formula & system & method & remark & result \\
\hline
adsorbate-free Ge(001)-(2×1) & reaction Si(SiH3)4(g) → Si(SiH3)3* + SiH3* (dissociative adsorption; the two halves go to facing atoms of two dimer rows) at whichever two nearby dimer atoms give the lowest path (bare Ge and bare Ge), 2.56 nm² supercell & rev-vdW-DF2//r2SCAN+rVV10 & not checked against measurements & ΔE$_{ads}$ before reaction (negative if bound) -0.74 eV; energy of the product relative to the separated reactants -1.68 eV; reaction energy ΔE, separated reactants → product, at the most favorable site found -2.03 eV \\
($\bar{1}$11) surface of β-ZrF$_{4}$ & ligand transfer F* + AlCl(CH3)2 → CH3* + AlFCl(CH3), which hands CH3 to a top Zr atom (originally bonded to 6 F), 1.80 nm² supercell & rev-vdW-DF2//r2SCAN+rVV10 & not checked against measurements & adsorption energy of the reactant in the initial state, negative when bound -1.03 eV; ΔE$_{rxn}$ (separated reactants → separated products) 0.53 eV; ΔE$_{rxn}$ (separated reactants → adsorbed products, before desorption) -0.90 eV; energy of the desorbed gaseous product relative to its adsorbed state 1.42 eV \\
Si$_{0.5}$Ge$_{0.5}$(100)-(2×1) slab whose dimer atoms each carry one H & reaction Si-H* + SiCl4 → Si-SiCl3* + HCl (ligand exchange on a hydrogen-ended surface), 1.22 nm² supercell & RPBE//r2SCAN+rVV10 & not checked against measurements; one random arrangement of the alloy & ΔE$_{ads}$ before reaction (negative if bound) 0.26 eV; ΔE$_{rxn}$ from the separated reactants to the separated products 0.80 eV; ΔE$_{rxn}$ from the separated reactants to the adsorbed products, prior to desorption 0.84 eV; energy needed to release the adsorbed product into the gas phase -0.04 eV \\
Cl/α-cristobalite SiO$_{2}$(101) at a coverage of 4.9 nm⁻² & etch step (*O)2SiCl2 + HCl(g) → (*O)SiCl3 + *OH (HCl breaking the Si-O back bond; once the site has reacted with 1 HCl), cell area 1.63 nm² & HSE06-D3(BJ)//r2SCAN+rVV10 with a CCSD(T) cluster correction & not checked against measurements & energy of adsorption before reaction (negative = favourable) -0.13 eV; E(product) − E(separated reactants) 1.05 eV \\
clean (110) surface of GaP & reaction NH3(g) → NH2* + H* (dissociative adsorption; NH2 goes to the Ga atom and H to the P atom) at two bonded surface atoms (bare Ga and bare P), cell area 1.25 nm² & rev-vdW-DF2//r2SCAN+rVV10 & not checked against measurements & pre-reaction adsorption energy (negative = energetically favorable) -1.31 eV; energy of reaction from isolated reactants to product -0.41 eV \\
non-crystalline HfO$_{2}$ with 6.7 F atoms per square nanometre & ligand transfer F* + Sn(acac)2 → acac* + SnF(acac), which hands acac to a top Hf atom (originally bonded to 5 F and 1 O), 1.19 nm² supercell & ωB97M-V//r2SCAN+rVV10 & not checked against measurements; one patch of a glass that a learned potential made; the surface is metastable, as it has a lower form & adsorption energy of the reactant in the initial state, negative when bound -1.69 eV; ΔE$_{rxn}$ (separated reactants → separated products) -0.71 eV; ΔE$_{rxn}$ (separated reactants → adsorbed products, before desorption) -1.48 eV; energy of the desorbed gaseous product relative to its adsorbed state 0.77 eV \\
AlN(0001) under H coverage & reaction B(C2H5)3(g) + H* → B(C2H5)2* + C2H6(g) (exchange with a surface group; the molecule's C atom bonds to the surface group's H atom, and the rest of the molecule stays on the surface) at a surface Al atom, 3/4 of top-layer atoms capped by H, 1.00 nm² supercell & r2SCAN+rVV10 & not checked against measurements & pre-reaction adsorption energy (negative = energetically favorable) -1.03 eV; ΔE$_{rxn}$ (separated reactants → separated products) -0.51 eV; energy of the adsorbed products relative to the separated reactants, prior to desorption -0.69 eV; energy change on desorption of the product molecule (adsorbed → gas) 0.17 eV \\
otherwise H-covered Si(001)-2×1 with rebonded SB steps & reaction SiH2Cl2(g) → SiH2Cl* + Cl* (dissociative adsorption) at two neighbouring rebonded atoms at a step's foot (bare Si and bare Si), 4.73 nm² cell & r2SCAN+rVV10 & not checked against measurements & ΔE$_{ads}$ before reaction (negative if bound) -0.35 eV; energy of the product relative to the separated reactants -2.54 eV \\
θ-TaN(0001), with a full layer of NH in the places of the next N & reaction N-Ta(NtBu)(NEt2)2* + NH2 → N-Ta(NtBu)(NEt2)(NEtCHMe)* + NH3 (hydrogen abstraction by a radical; following N-H* + Ta(NtBu)(NEt2)3 → N-Ta(NtBu)(NEt2)2* + HNEt2; the grafted Ta is bonded to one N of the surface), 0.89 nm² cell & r2SCAN+rVV10 & not checked against measurements; a structure isn't fully relaxed; its electronic state is in doubt & ΔE$_{ads}$ before reaction (negative if bound) -0.25 eV; ΔE$_{rxn}$ from the separated reactants to the separated products -0.98 eV; overall reaction energy at the best site found, separated reactants to separated products -2.26 eV; ΔE$_{rxn}$ from the separated reactants to the adsorbed products, prior to desorption -1.18 eV \\
LiF(100) & ligand transfer F* + AlF(CH3)2 → CH3* + AlF2(CH3), which hands CH3 to a top Li atom (originally bonded to 5 F), 1.18 nm² cell & r2SCAN+rVV10 & not checked against measurements & adsorption energy of the reactant in the initial state, negative when bound -1.61 eV; ΔE$_{rxn}$ (separated reactants → separated products) 1.62 eV \\
hydroxylated bixbyite In$_{2}$O$_{3}$(111) with 3.4×10¹⁴ cm⁻² bridging OH groups & reaction O-H* + SnCl4 → O-SnCl3* + HCl (first ligand exchange), 1.78 nm² supercell & rev-vdW-DF2//r2SCAN+rVV10 & not checked against measurements & ΔE$_{ads}$ before reaction (negative if bound) -1.54 eV; ΔE$_{rxn}$ from the separated reactants to the separated products -0.20 eV; overall reaction energy at the best site found, separated reactants to separated products -0.46 eV; ΔE$_{rxn}$ from the separated reactants to the adsorbed products, prior to desorption -0.61 eV; energy needed to release the adsorbed product into the gas phase 0.41 eV \\
SiC (4H polytype, (0001) surface, each top Si singly H-terminated) & etch step (*C)3Si• + IF5(g) → (*C)3SiF + IF4(g) (the dangling bond taking F from IF5), cell area 0.98 nm² & HSE06-D3(BJ)//r2SCAN+rVV10 & not checked against measurements; on the hexagonally stacked one of this polytype's two terraces & energy of adsorption before reaction (negative = favourable) -0.25 eV; ΔE (separated reactants → separated products) -2.62 eV; ΔE (separated reactants → adsorbed products) -3.00 eV; energy required to desorb the volatile reaction product 0.38 eV \\
H-covered Ge(001)-2×1 & reaction GeCl2(g) + H* → GeHCl2* (insertion in a surface bond) at a surface Sn atom next to Ge, 2.56 nm² supercell & r2SCAN+rVV10 & not checked against measurements & ΔE$_{ads}$ before reaction (negative if bound) -0.83 eV; energy of the product relative to the separated reactants -1.32 eV \\
bare monoclinic ZrO2(001) & etch step *ZrCl3 + *O + HCl(g) → *ZrCl3-Cl + *O-H (HCl splitting its H-Cl bond; once the site has reacted with 3 HCl), 1.07 nm² cell & rev-vdW-DF2//r2SCAN+rVV10 & not checked against measurements; the surface is metastable, as it has a lower form & energy of adsorption before reaction (negative = favourable) -0.35 eV \\
NH$_{2}$/NH-terminated β-Si$_{3}$N$_{4}$(0001) (6.0 and 6.0 nm⁻², respectively) & etch step (*N)2SiF2 + HCl(g) → (*N)SiClF2 + *NH (HCl breaking the Si-N back bond; once the site has reacted with 1 HF; the site also has a dative bond to *NH2), 1.50 nm² supercell & r2SCAN+rVV10 & not checked against measurements; a proton is already shared or passed in the adsorbed state & adsorption energy of the reactant in the initial state, negative when bound -1.05 eV \\
hydroxylated α-Al$_{2}$O$_{3}$(0001), with 15.3 bridging OH per nm² & reaction O-WF5* + H2O → O-WF4(OH)* + HF (co-reactant's ligand exchange; following O-H* + WF6 → O-WF5* + HF; the grafted W is bonded to one O of the surface), cell area 1.37 nm² & rev-vdW-DF2//r2SCAN+rVV10 & not checked against measurements & pre-reaction adsorption energy (negative = energetically favorable) -0.67 eV; reaction energy ΔE at the best site sampled, with reactants and products at infinite separation -0.08 eV \\